Simulation summary

Formula  Symmetry  Case  Functional  Remark  Electron affinity [eV]  expt.
Nb1 O5 Ta1  Pmn21  (100) facet, film 9.6 angstroms in thickness  HSE06@PBE  -  3.25  -
rocksalt CsI  -  (110) facet, film 8.1 angstroms in thickness  PBE+D3(BJ)  -  1.68  CsI (Pm-3m): electron affinity 0.1 eV
S3 Se2 Zn5  R3m  (11-20) facet, film 7.7 angstroms in thickness  DFT-LDA  -  3.91  -
LiOH  -  neutral H vacancy in a sheet, 24-atom cell  PBE+D3(BJ)  doubtful  4.26  -
Sr2PbO4-type Cd2SnO4  -  (010) facet, film 5.0 angstroms in thickness  DFT (PBEsol)  -  4.79  -
B1 C5 Li1  Amm2  (010) facet, film 15.3 angstroms in thickness  PBEsol+D3(BJ)  -  5.00  -
As1 In4 P2 Sb1  Cm  (010) facet, film 6.6 angstroms in thickness  r2SCAN meta-GGA  -  4.43  -
InNbO4  P2/c  (001) surface, 5.2 Å film  PW91  -  4.68  -
As1 S1 Se2 Tl3  Cm  (010) facet, film 4.8 angstroms in thickness  HSE06@PBE  -  2.41  -
N2 Na3 O6 P1  Imm2  (010) facet, film 10.5 angstroms in thickness  DFT (PBEsol)  -  2.91  -
Mg2 Si1  Fm-3m  (110) facet, film 4.5 angstroms in thickness  DFT (PBEsol)  -  3.28  -
akimotoite (MgSiO3)  R-3  (11-20) surface, 9.4 Å film  PBE+D3  -  2.98  -
LuF3  P-3m1  (11-20) surface, 7.7 Å film  DFT (PBEsol)  -  1.97  -
Cd1 Mg1 O4 Zn2  Cm  (010) facet, film 5.0 angstroms in thickness  DFT (PBEsol)  -  4.22  -
O3 Si1 Zn1  C2/m  (001) facet, film 11.0 angstroms in thickness  HSE06@PBE  -  4.27  -
BeSiP2  -  (11-20) film, about 11 Å thick (on the ordered crystal's own axes)  HSE03  -  4.97  -